Compound & System & Method & Binding energy (positive if they attract) (Fermi level at the host's own trapped hole's level) [eV] & Binding energy (positive if they attract) (Fermi level at mid-gap) [eV] & Binding energy (positive if they attract) (Fermi level at the conduction band's bottom) [eV] & Binding energy (positive if they attract) (between neutral defects) [eV] \\
\hline
m-HfO$_{2}$ & H–Ta complex (H$_{\mathrm{i}}$–Ta$_{\mathrm{Hf}}$) & hybrid DFT (HSE06) & -0.15 & -0.15 & -0.10 & 2.54 \\